Calculated properties

[DFT (r2SCAN)] Sr3ZnPdO6 [R-3c], at 300 K: κL along a in a single 100 nm grain = 1.8 W/m-K, intragrain lattice thermal conductivity along b for a grain size of 100 nm = 1.8 W/m-K, phonon thermal conductivity in the c direction inside one 100 nm grain = 2.9 W/m-K